DFT results

MnCoIrSi [F-43m] was studied in r²SCAN, where its largest atomic moment equals 3.42 μB, its magnetisation equals 1.18 T, its size of the spin polarisation at Fermi level equals 100 % and its lead of parallel spins over the best other order equals 205.9 meV per magnetic atom.
Rb5GaSe4 [P2_1/m] was studied in PBE, where its volume equals 39 Å³ per atom.
Within r2SCAN+U, CdCr2O7 [R-3c] (no spin) is found to have a volume of 18 Å³ per atom.
LuPaO4 [C2/m] was studied in r²SCAN, where its formation energy equals -4.0 eV per atom.
Within r2SCAN+rVV10, ZnMnNCl [P3m1] is found to have a magnetic moment of 0.0 μB per atom.
Within r2SCAN+U, CdMnV2O6 [C2/m] is found to have a formation energy of -2.2 eV per atom.
Within r2SCAN+U, K2LiFeF6 [P4/mmm] is found to have a density of 3.25 g/cm³ and an energy above competing phases of 49 meV/atom.
SrPt2Si2 [I4/mmm] was studied in r²SCAN, where its density equals 9.55 g/cm³, its energy above competing phases equals 90 meV/atom, its cohesive energy equals 5.41 eV/atom and its states at Fermi level equals 0.47 per eV per atom.
Within PBE, CaIrSn2 [Cmcm] is found to have a volume of 23 Å³ per atom.
Ac2NiCoO6 [C2/m] was studied in r2SCAN+U, where its magnetisation equals 0.29 T and its lead of parallel spins over the best other order equals 62 meV per magnetic atom.
Within r2SCAN with independent particles and HSE06's gap, at 589 nm, Bi2Si2O7 [P-1] (gap: HSE06, wavelength: 589, thickness: 500) is found to have a refractive index at 589 nm, if that lies below the direct gap of 2.00 and a birefringence at 589 nm, if that lies below the direct gap of 0.051.
Within r2SCAN+rVV10, Cr3Te4 [R-3m] is found to have a formation energy of -0.4 eV per atom.
Within r2SCAN+rVV10, Y2Rh3B3C2 [P4/nmm] is found to have a magnetic moment of 0.0 μB per atom.
RbW3Te3 [P6_3/m] (no spin) was studied in r2SCAN+rVV10, where its formation energy equals -0.4 eV per atom.
Within r2SCAN+U, NiCoF6 [P-1] is found to have a calculated band gap of 1.4 eV.
Within r²SCAN, UCo4B [P6/mmm] is found to have a formation energy of -0.2 eV per atom.